crystal; symmetry; case; functional; surface energy [J m⁻²]
FeCo5Al4; P4/mmm; (105) surface; r2SCAN meta-GGA; 2.41